Task: estimate the WC result for BaCaPd4As4 in I4/mmm.
Answer: density of states N(E) averaged over approximately EF ± 0.2 eV 0.376 states/eV per atom

Q: What does DFT (PBEsol) give for tantalum niobium selenide (TaNbSe5) in No. 107?
A: The density of states N(E) averaged over approximately EF ± 0.2 eV is 0.522 states/eV per atom.

Task: estimate the DFT (PBE) result for a 2D slab of titanium tin selenide (TiSnSe4) (in-plane εxx = εyy = +0.8%).
Answer: density of states N(E) averaged over approximately EF ± 0.2 eV 0.204 states/eV per atom, energy relative to the unstrained structure 1.328 meV atom⁻¹ and mean normal membrane stress (tension positive) 0.562 N/m

Q: What does DFT (PBE) give for NiSnPF in No. 123 (at 4 GPa)?
A: The density of states N(E) averaged over approximately EF ± 0.2 eV is 0.968 states/eV per atom, the mean Fermi velocity ⟨vF⟩ is 2.455 10⁵ m/s, the degree of spin polarisation around EF is -78.93 % and the maximum site-projected spin moment is 0.682 Bohr magnetons.